Calculated properties

Q: What does DFT (r2SCAN) give for PtPdSi2 (space group Pmn21) (uniaxial [010] strain of -1.5%)?
A: The lattice constant a is 3.572 Å, the lattice constant b is 5.499 Å, the lattice constant c is 6.049 Å, the density is 9.996 g/cm³, the mean distance to the nearest neighbour is 2.418 Å and the shortest distance from Si to its first shell of neighbours is 2.407 Å.

Q: What does DFT (PBEsol) give for Ga7AlP6Sb2 (space group Pm)?
A: The lattice constant a is 9.457 Å, the lattice constant b is 3.951 Å, the lattice constant c is 9.457 Å, the density is 4.444 g/cm³, the mean distance to the nearest neighbour is 2.388 Å and the β of the conventional cell is 92.86 °.